According to r2SCAN meta-GGA, a Ge dangling bond (backed by two Ge and one Si) with added OH near the interface of SiO2 on relaxed Si0.25Ge0.75(001) (depth in Si0.25Ge0.75 = 0.5 Å, relative to interface 2) (remark: one site in one model; the site was built around H, so may be tight; a lower structure may be missing; not checked against measurements) has a dissociation energy into the defect plus a free OH radical (positive if bound), charge 0 conserved of 3.77 eV, a binding energy of OH (positive for bound) referenced to the free OH radical, EF at the valence-band maximum of Si0.25Ge0.75 of 3.77 eV, an E_bind (gas-phase OH radical reference, >0 = bound), EF at midgap of Si0.25Ge0.75 of 3.67 eV and an OH dissociation energy to the free OH radical, Fermi level at the conduction-band edge of Si0.25Ge0.75 of 3.44 eV. At the r2SCAN meta-GGA level, a Si dangling bond (backed by two Si and one Ge, a centre of the Pb family) with added OH near the interface of SiO2 on Si0.5Ge0.5(001) strained to Si (0.9 Å into the Si0.5Ge0.5 from interface 1) (remark: one site in one model; the site was built around H, so may be tight; a lower structure may be missing; includes a wider rearrangement of the stack; not checked against measurements) shows a dissociation energy into the defect plus a free OH radical (positive if bound), charge 0 conserved of 4.93 eV, a binding energy of OH (positive for bound) referenced to the free OH radical, EF at the valence-band maximum of Si0.5Ge0.5 of 4.93 eV, an E_bind (gas-phase OH radical reference, >0 = bound), EF at midgap of Si0.5Ge0.5 of 4.82 eV and an OH dissociation energy to the free OH radical, Fermi level at the conduction-band edge of Si0.5Ge0.5 of 4.61 eV. According to HSE06 hybrid DFT, a Si dangling bond (backed by one Ge, one O and one Si) with added OH near the interface of HfO2/SiO2 on Si0.5Ge0.5(001) strained to Si (depth 0.4 Å in Si0.5Ge0.5, interface 4 = lower (001) Si0.5Ge0.5 face meeting SiO2) (remark: one site in one model; the site was built around H, so may be tight; a lower structure may be missing; not checked against measurements) has a dissociation energy into the defect plus a free OH radical (positive if bound), charge 0 conserved of 5.17 eV, a binding energy of OH (positive for bound) referenced to the free OH radical, EF at the valence-band maximum of Si0.5Ge0.5 of 5.17 eV, an E_bind (gas-phase OH radical reference, >0 = bound), EF at midgap of Si0.5Ge0.5 of 5.17 eV and an OH dissociation energy to the free OH radical, Fermi level at the conduction-band edge of Si0.5Ge0.5 of 4.94 eV. According to r2SCAN meta-GGA, N3≡Ga• + OH near the polar-face SiO2/Al0.25Ga0.75N interface (0.6 Å inside Al0.25Ga0.75N from interface 1, where its (0001) metal face meets SiO2) (remark: one site in one model; the site was built around H, so may be tight; a lower structure may be missing; the passivant also bonds to other atoms; not checked against measurements) has a dissociation energy into the defect plus a free OH radical (positive if bound), charge 0 conserved of 4.75 eV, a binding energy of OH (positive for bound) referenced to the free OH radical, EF at the valence-band maximum of Al0.25Ga0.75N of 2.38 eV, an E_bind (gas-phase OH radical reference, >0 = bound), EF at midgap of Al0.25Ga0.75N of 3.83 eV and an OH dissociation energy to the free OH radical, Fermi level at the conduction-band edge of Al0.25Ga0.75N of 4.75 eV. According to HSE06 hybrid DFT, a Si dangling bond (backed by three Si, a centre of the Pb family) with added OH near the interface of interface between SiO2 and Si(110) (Si side of interface 2, d = 0.8 Å) (remark: one site in one model; the site was built around H, so may be tight; a lower structure may be missing; not checked against measurements) has a dissociation energy into the defect plus a free OH radical (positive if bound), charge 0 conserved of 4.28 eV, an energy released on binding a free OH radical, EF at the VBM of Si of 4.12 eV, a binding energy (positive if bound) relative to a free OH radical, Fermi level at mid-gap of Si of 4.28 eV and an energy released on binding a free OH radical, Fermi level at the conduction band minimum of Si of 4.28 eV. At the HISS level, N3≡Ga• + OH near the polar-face SiO2/GaN interface (0.6 Å deep in GaN, interface 1, Ga-face (0001) GaN/SiO2) (remark: one site in one model; the site was built around H, so may be tight; a lower structure may be missing; the passivant also bonds to other atoms; not checked against measurements) shows a dissociation energy into the defect plus a free OH radical (positive if bound), charge +1 conserved of 1.68 eV, a dissociation energy into the defect plus a free OH radical (positive if bound), charge 0 conserved of 4.60 eV, an E_bind (gas-phase OH radical reference, >0 = bound), EF at midgap of GaN of 3.22 eV and an OH dissociation energy to the free OH radical, Fermi level at the conduction-band edge of GaN of 4.60 eV. At the HSE06 hybrid DFT level, an O dangling bond (backed by one Si) with added OH near the interface of SiO2 on the polar faces of 4H-SiC (3.3 Å into the amorphous SiO2 from interface 1, the Si face (0001) of 4H-SiC against SiO2) (remark: one site in one model; the site was built around H, so may be tight; a lower structure may be missing; not checked against measurements) shows a dissociation energy into the defect plus a free OH radical (positive if bound), charge 0 conserved of 2.08 eV, a binding energy (positive if bound) relative to a free OH radical (Fermi level at the VBM of 4H-SiC) of 2.08 eV, a binding energy (positive if bound) relative to a free OH radical (Fermi level at mid-gap of 4H-SiC) of 1.60 eV and a binding energy (positive if bound) relative to a free OH radical (Fermi level at the CBM of 4H-SiC) of 0.04 eV. According to HISS, an In dangling bond (backed by two P and one O) with added OH near the interface of Al2O3 on In-terminated InP(001) (in the InP layer, 0.3 Å from its lower cation-terminated (001) boundary with Al2O3 (interface 2)) (remark: one site in one model; the defect moves or rebonds away from this site; the site was built around H, so may be tight; a lower structure may be missing; the passivant also bonds to other atoms; not checked against measurements) has a binding energy of OH (positive for bound) referenced to the free OH radical, EF at the valence-band maximum of InP of 2.38 eV, an E_bind (gas-phase OH radical reference, >0 = bound), EF at midgap of InP of 3.23 eV and an OH dissociation energy to the free OH radical, Fermi level at the conduction-band edge of InP of 4.08 eV.